Crystal & Symmetry & Theory & Superconducting temperature by anisotropic Eliashberg theory in r2SCAN [K] & lab value \\
\hline
BaPdSn$_{3}$ intermetallic & #107 & anisotropic Eliashberg theory in r2SCAN & 0.0 & - \\
Pd$_{2}$GaSi (palladium gallium silicide) & #225 & anisotropic Eliashberg theory in r2SCAN & 5.3 & - \\
LaScS$_{2}$ (lanthanum scandium sulfide) & #166 & anisotropic Eliashberg theory in r2SCAN & 0.5 & - \\
CuPH & #129 & anisotropic Eliashberg theory in r2SCAN & 0.2 & - \\
La$_{3}$Mg$_{2}$Ag$_{3}$Cd intermetallic & #38 & anisotropic Eliashberg theory in r2SCAN & 2.4 & - \\
Ti$_{4}$ON$_{3}$ & #166 & anisotropic Eliashberg theory in r2SCAN & 15.4 & - \\
YSnP2 & R-3m & anisotropic Eliashberg theory in r2SCAN & 2.7 & - \\
Zr$_{5}$Bi$_{3}$Se (zirconium bismuth selenide) & #193 & anisotropic Eliashberg theory in r2SCAN & 1.5 & - \\
Ba3Au2 & P4/mbm & anisotropic Eliashberg theory in r2SCAN & 0.0 & - \\
K7RbSnZn & P3m1 & anisotropic Eliashberg theory in r2SCAN & 0.0 & - \\
LiPtBe$_{2}$ intermetallic & #225 & anisotropic Eliashberg theory in r2SCAN & 3.8 & - \\
delta′-Al$_{3}$Li & #221 & anisotropic Eliashberg theory in r2SCAN & 0.3 & - \\
TbS & Fm-3m & anisotropic Eliashberg theory in r2SCAN & 3.7 & - \\
Y$_{4}$B$_{5}$C$_{4}$ & #71 & anisotropic Eliashberg theory in r2SCAN & 7.2 & - \\
ScZr intermetallic & #123 & anisotropic Eliashberg theory in r2SCAN & 5.6 & - \\
Sr$_{2}$Cu$_{2}$Ga intermetallic & #164 & anisotropic Eliashberg theory in r2SCAN & 0.0 & - \\
CuGaAl & P4mm & anisotropic Eliashberg theory in r2SCAN & 0.0 & - \\
TiGeSi & #63 & anisotropic Eliashberg theory in r2SCAN & 0.0 & - \\
NbBeGa$_{2}$ intermetallic & #139 & anisotropic Eliashberg theory in r2SCAN & 0.1 & - \\
La$_{4}$Bi$_{3}$Te (lanthanum bismuth telluride) & #221 & anisotropic Eliashberg theory in r2SCAN & 0.0 & - \\
AgTe2 & Pa-3 & anisotropic Eliashberg theory in r2SCAN & 2.8 & - \\
ThBiSb & I4/mmm & anisotropic Eliashberg theory in r2SCAN & 0.0 & - \\
ZrInH (zirconium indium hydride) & #187 & anisotropic Eliashberg theory in r2SCAN & 0.2 & - \\
Hf$_{2}$Cu intermetallic & #140 & anisotropic Eliashberg theory in r2SCAN & 8.0 & - \\
Zr$_{5}$Sb$_{3}$Se & #193 & anisotropic Eliashberg theory in r2SCAN & 4.3 & - \\
RaAgO$_{2}$ (radium silver oxide) & #123 & anisotropic Eliashberg theory in r2SCAN & 0.3 & - \\
AuTl2 & I4/mcm & anisotropic Eliashberg theory in r2SCAN & 2.7 & superconducting temperature 4.2 K (C16) \\
Ca2CuH6 & I4/mmm & anisotropic Eliashberg theory in r2SCAN & 16.4 & - \\
YAlGe (yttrium aluminum germanide) & #194 & anisotropic Eliashberg theory in r2SCAN & 0.0 & - \\
Sc$_{2}$MoB$_{6}$ (scandium molybdenum boride) & #191 & anisotropic Eliashberg theory in r2SCAN & 0.0 & - \\
Pt$_{4}$Hg$_{2}$Si (platinum mercury silicide) & #123 & anisotropic Eliashberg theory in r2SCAN & 0.0 & - \\
ThIr$_{2}$Ge$_{2}$ (thorium iridium germanide) & #129 & anisotropic Eliashberg theory in r2SCAN & 5.5 & - \\